Computed values

According to r2SCAN meta-GGA, B3Mo3Ni(001) surface (space group #63) (outermost layer a half-occupied layer of Ni, subsurface MoB) has an electron work function of 4.66 eV.

According to r²SCAN+rVV10 with HSE06 band edges, a Pr vacancy (V_Pr) in CsPrS2 (space group #166) (in the growth that favours it most) (remark: further charges may be stable) has a defect formation energy ΔH_D,q (q = +3, E_F = E_V) of 1.02 eV, a defect formation energy ΔH_D,q (q = +2, E_F = E_V) of 1.77 eV, a defect formation energy ΔH_D,q (q = +1, E_F = E_V) of 2.33 eV, a defect formation energy ΔH_D,q (q = 0, E_F = E_V) of 3.89 eV, a defect formation energy ΔH_D,q (q = -1, E_F = E_V) of 4.96 eV and a defect formation energy ΔH_D,q (q = -2, E_F = E_V) of 6.24 eV.

At the r²SCAN+rVV10 with HSE06 band edges level, S on the O site (S_O) in I2OTa (space group #12) shows a (0/−) defect level above the top of the valence band of 1.59 eV and a (0/−) defect level below the bottom of the conduction band of 0.09 eV.

At the HSE06 hybrid DFT level, a Se antisite on the Sb site (Se_Sb) in AsSbSe3 (space group #62) (remark: further charges may be stable) shows a (+/−) defect level above the top of the valence band of 0.43 eV and a (+/−) defect level below the bottom of the conduction band of 0.50 eV.

According to HSE06 hybrid DFT, C on O's site next to interstitial H in monoclinic ZrO2 (space group P21/c) (remark: shallow levels aren't counted) has a most negative thermodynamically stable charge state of -3 e.

According to r2SCAN meta-GGA, a random alloy of Fe1.5Ni0.5MnAl (space group I4/mmm) has an E_f of -0.18 eV atom⁻¹.

At the DD-RSH-CAM level, Mg on the Sc site (Mg_Sc) in pyrochlore scandium pyrosilicate (space group #227) (remark: further charges may be stable) shows a (0/−) defect level above the top of the valence band of 1.45 eV and a (0/−) defect level below the bottom of the conduction band of 5.80 eV.

At the r2SCAN meta-GGA level, the (91-1) surface of KCr5S8 (space group C2/m) (ending in KCr5S8 over KCr5S8, from the bulk band edges) shows an electron affinity χ of 4.02 eV.

At the r²SCAN+U+rVV10 level, F12MnSb2(001) surface (space group #2) (outermost layer F, subsurface F, F and Sb, from the bulk band edges) shows an electron affinity χ of 5.78 eV.

According to r²SCAN+rVV10 with HSE06 band edges, an In vacancy (V_In) in AgInSSe (space group #9) (in the growth that favours it most) (remark: further charges may be stable) has a formation energy for E_F in the middle of the band gap of 2.45 eV.

According to r2SCAN meta-GGA, a random alloy of SrO1.5N0.5 (space group I4/mmm) has an average O–O nearest-neighbor distance of 1.49 Å, an average nearest-neighbor distance d(O–N) of 1.39 Å and an average N–N nearest-neighbor distance of 1.20 Å.

According to r²SCAN with HSE06 band edges, interstitial N in HfO2 (space group Pca21) (remark: further charges may be stable) has a no. of unpaired electrons for defect charge +3 of 0.00, a no. of unpaired electrons for defect charge +2 of 1, a no. of unpaired electrons for defect charge +1 of 0.00, a no. of unpaired electrons for defect charge 0 of 1, a no. of unpaired electrons for defect charge -1 of 0.00 and a no. of unpaired electrons for defect charge -3 of 0.00.

According to r²SCAN+rVV10 with HSE06 band edges, a S antisite on the W site (S_W) in tungsten sulfide selenide (space group #187) (site 1d at 1/3 2/3 0.5) (remark: further charges may be stable) has a no. of unpaired electrons for defect charge 0 of 0.00 and a no. of unpaired electrons for defect charge -1 of 1.

According to r²SCAN+rVV10, ruthenium monosulfide (space group #129) has a nearest-neighbour bond length d(Ru–S) of 2.29 Å.

At the r2SCAN meta-GGA level, N2SbU2 (space group #139) shows a theoretical band gap with SOC of 0.00 eV.

At the r²SCAN with HSE06 band edges level, P on the As site (P_As) in As2Ga2Sr (space group #10) (site 2n at 0.24 0.5 0.02, in the growth that favours it most) shows a formation energy for E_F in the middle of the band gap of 0.01 eV.